When glassy Si–N–H (68 at.% Si, 12 at.% N and 20 at.% H, 2.412 g/cc) is calculated with r²SCAN+rVV10 (remark: a learned potential made the glass), the harmonic vibrational heat capacity per unit mass at 500 K is 0.964 kJ/(kg K) and the harmonic vibrational heat capacity per unit mass at 600 K is 1.01 kJ/(kg K).
When amorphous Zr75Al15Ta10 oxide is calculated with r²SCAN+rVV10 (remark: a learned potential made the glass), the harmonic vibrational heat capacity per unit mass at 100 K is 0.169 kJ/(kg K), the harmonic vibrational heat capacity per unit mass at 150 K is 0.268 kJ/(kg K), the harmonic vibrational heat capacity per unit mass at 200 K is 0.347 kJ/(kg K), the harmonic vibrational heat capacity per unit mass at 250 K is 0.406 kJ/(kg K), the harmonic vibrational heat capacity per unit mass at 300 K is 0.450 kJ/(kg K) and the harmonic vibrational heat capacity per unit mass at 400 K is 0.505 kJ/(kg K).
We ran r²SCAN+rVV10 on glassy BSiOxNy (B:Si = 50:50, O:N = 95:5) (remark: a learned potential made the glass) and found that its harmonic vibrational heat capacity per unit mass at 500 K is 1.07 kJ/(kg K) and its harmonic vibrational heat capacity per unit mass at 600 K is 1.16 kJ/(kg K).
We ran r²SCAN+rVV10 on glassy As35Sb12Te53 (remark: a learned potential made the glass) and found that its harmonic vibrational heat capacity per unit mass at 500 K is 0.227 kJ/(kg K) and its harmonic vibrational heat capacity per unit mass at 600 K is 0.228 kJ/(kg K).